Computed values

| formula | space group | system | functional | remark | top zone-centre optical mode [1/cm] |
|---|---|---|---|---|---|
| Ta2MoAl8Ni | P3m1 | - | PET-OMat-S (machine-learned potential) | without LO-TO splitting | 548 |
| ZrScNi7 | Cm | - | SevenNet-l3i5 (machine-learned potential) | without LO-TO splitting | 358 |
| Mg6SnAl | P4/mmm, tetragonal | - | SevenNet-l3i5 (machine-learned potential) | without LO-TO splitting | 211 |
| Li3POSe3 | Cm | - | SevenNet-0 (machine-learned potential) | without LO-TO splitting | 805 |
| Na2PbMnP2O8 | P-3m1, trigonal | - | SevenNet-l3i5 (machine-learned potential) | without LO-TO splitting | 1070 |
| TaMoCo | I4mm, tetragonal | - | GGA-PBEsol | without LO-TO splitting | 205 |
| ordered InP0.5As0.5 | P-4m2, tetragonal | - | PET-OMAD-S+D3(BJ) (machine-learned potential) | without LO-TO splitting | 311 |
| CaAlGe | P-6m2, hexagonal | on the lattice of BaAlGe | r²SCAN | without LO-TO splitting | 339 |
| AgScS2O8 | C2/m, monoclinic | - | MACE-MPA-0 (machine-learned potential) | without LO-TO splitting | 1161 |
| V2Al | I4/mmm | - | r²SCAN | without LO-TO splitting | 356 |
| GaAl4N2P3 | R3m | - | PET-OMat-S (machine-learned potential) | without LO-TO splitting | 699 |
| SrPbCl6 | R-3, rhombohedral | - | PET-MAD-S 1.6 (machine-learned potential) | without LO-TO splitting | 276 |